Calculated properties

L12 Pt3Ti, biaxially strained by +1.2% in the (001) plane
functional: MEAM (force field)
lowest optical phonon at the zone centre (negative if imaginary): 119.1 cm⁻¹

Ti2GaAl (space group Cmmm)
functional: r2SCAN
lowest optical phonon at the zone centre (negative if imaginary): 132.0 cm⁻¹

trigonal ordered WSe0.5Te1.5 (space group P3m1, No. 156), P = 1.5 GPa
functional: PBE+D3(BJ)
lowest optical phonon at the zone centre (negative if imaginary): 31.93 cm⁻¹

trigonal ScLaSe3 (space group P3m1, No. 156)
functional: SevenNet-l3i5 (machine-learned potential)
remark: doubtful: it relaxed to a cell whose proportions differ from the given one's by over 8%
lowest optical phonon at the zone centre (negative if imaginary): 42.64 cm⁻¹

cubic GaIrLi2 (space group F-43m, No. 216)
functional: r2SCAN
lowest optical phonon at the zone centre (negative if imaginary): 168.8 cm⁻¹

orthorhombic ordered Sn0.5Ge0.5O2 (space group Cmmm, No. 65), shear strain of +0.75% between the [010] and [001] directions
functional: PBE
lowest optical phonon at the zone centre (negative if imaginary): 120.5 cm⁻¹

trigonal AlScIn2O4 (space group P-3m1, No. 164)
functional: revPBE
lowest optical phonon at the zone centre (negative if imaginary): 34.02 cm⁻¹

rutile-type ZrO2 (space group P42/mnm, No. 136), under biaxial strain of +3.6% in the (001) plane, other dimensions fixed
functional: PET-MAD-S 1.6 (machine-learned potential)
lowest optical phonon at the zone centre (negative if imaginary): 113.5 cm⁻¹

orthorhombic IrCoGeSi (space group Pmn21, No. 31)
functional: MACE-MPA-0 (machine-learned potential)
remark: doubtful: it relaxed to a cell whose proportions differ from the given one's by over 8%
lowest optical phonon at the zone centre (negative if imaginary): 85.86 cm⁻¹

wurtzite GaSb (space group P63mc)
functional: LDA
lowest optical phonon at the zone centre (negative if imaginary): 37.32 cm⁻¹

cubic TiSrO3
functional: PBEsol
lowest optical phonon at the zone centre (negative if imaginary): -70.11 cm⁻¹

KZn4PO3 (space group P-6m2)
functional: MACE-MPA-0 (machine-learned potential)
lowest optical phonon at the zone centre (negative if imaginary): -38.60 cm⁻¹

MgCdIn4O8 (space group F-43m)
functional: MACE-MPA-0 (machine-learned potential)
lowest optical phonon at the zone centre (negative if imaginary): 77.07 cm⁻¹

trigonal ZrMgCSe (space group P3m1, No. 156)
functional: PBEsol
lowest optical phonon at the zone centre (negative if imaginary): 97.66 cm⁻¹

MgAl2S2Se2 (space group R-3m), -1.6% biaxial strain in the (0001) plane
functional: MACE-MPA-0+D3(BJ) (machine-learned potential)
lowest optical phonon at the zone centre (negative if imaginary): 44.69 cm⁻¹

vacancy-ordered double perovskite Cs2TeCl6
functional: PBEsol
lowest optical phonon at the zone centre (negative if imaginary): 43.34 cm⁻¹
mean electronic relative permittivity: 3.388
long-wavelength refractive index (mean over directions): 1.841
birefringence (extraordinary less ordinary index): 0.000